Calculated properties

* ScAuGa (space group P-62m): HSE06 hybrid DFT mean atomic volume 18.3 Å³/atom
* LaFCl2 (space group R3m), uniaxially strained by +1.5% along [1-100], zero transverse strain: PBEsol+D3 (remark: doubtful: it relaxed to a cell whose proportions differ from the given one's by over 8%) conduction-band effective mass 7.89 m_e
* C2H6Cl5TaTe (space group Cmc2_1), at 1 GPa: rVV10 calculated band gap Eg 1.60 eV
* Li2MgBr4 (space group Cmmm), +1.6% [010] uniaxial strain: DFT-LDA mean atomic volume 21.7 Å³/atom
* MgLa3Ce3Sn (space group P-4m2), +3% (110) biaxial strain: SevenNet-l3i5 (machine-learned potential) strain-induced change in total energy 8.524 meV atom⁻¹, average of the two in-plane principal stresses (tension taken as positive) 1.470 GPa
* Ca2NiO4 (space group I4/mmm), ↑↓↑↓ spin stacking of (110) planes: GGA-PBEsol density of states within about 0.4 eV of the Fermi energy 0.992 states/eV per atom, maximum spin magnetic moment on a single atom 0.000 μ_B, total energy relative to the FM-initialised calculation 24.15 meV per Ni atom
* Ga3Se2S (space group P3m1): PET-OMat-S+D3(BJ) (machine-learned potential) elastic constant C44 9.87 GPa, Voigt-Reuss-Hill Poisson ratio ν_VRH 0.240
* RhSn2 (space group Pnma): GGA-PBEsol calculated band gap Eg 0.00 eV [measured: RhSn2 (C16, I4/mcm): band gap 0 eV (a metal, no gap)]